Computed values

* ZrSi2(010) [Cmcm] covered by Co2FeAl(100) [Fm-3m]: r2SCAN+rVV10 work per unit area to separate the interface into two free surfaces 5.11 J/m^2, shortest film–substrate distance 2.15 Å, contact potential difference V_CPD -1.19 eV